the transition state for hydrolytic cleavage of the Zn-S bond of the Zn(OH)(H2O)2-SH cluster of ZnS under acid attack by H3O⁺ in water (3 further explicit waters, etchant at 1 mol/L, hydrolysis; at this point: Zn-S breaks) was studied in ωB97M-V/SMD//B3LYP-D4, where its Zn-S Wiberg bond order (bond to the leaving group) equals 0.04, its intrinsic atomic orbital charge on the central Zn equals 1.56 e and its intrinsic atomic orbital charge on the leaving S equals -0.81 e.